First-principles data

According to HSE06, Pd(Si) in 4H-CSi (4H polytype, charge 0, spin 1, on the hexagonal site of Si, about Cs symmetry, nucleus: C with 4 Si at 1.87 to 1.89 Å, 4.79 Å from the atom with the most spin) (remark: the ground state is unsure) has a smallest-magnitude principal value of the ¹³C hyperfine tensor of 4.92 MHz, a middle principal component of the carbon-13 HFC tensor (ordered by magnitude) of 4.96 MHz, a largest-magnitude principal value of the ¹³C hyperfine tensor of 8.66 MHz and a core spin-polarisation contribution to the ¹³C Fermi contact term of -1.10 MHz.